Simulation summary

According to r²SCAN+rVV10, the reaction Ru(dmbd)(CO)3 → C9H9O3Ru* + H* (by C-H scission; Ru(dmbd)(CO)3 = tricarbonyl(2,3-dimethylbutadiene)ruthenium) at a full inhibitor layer of butanal (bound by butanal → C4H7O* + ½ H2; 3.8 per nm²) on Ru (0001), bare (surface cell area 1.57 nm²) (remark: an unconfirmed saddle; the inhibitors move aside, over an unknown barrier) has a Bader charge of the reacting Ru atom at the transition state of 0.07 e, a Bader charge of the reacting C atom at the transition state of -0.08 e and a Bader charge of the reacting H atom at the transition state of -0.20 e.